First-principles data

V₂AuC (space group P6₃/mmc, No. 194); DFT (r2SCAN); states at Fermi level with spin-orbit coupling 0.51 per eV per atom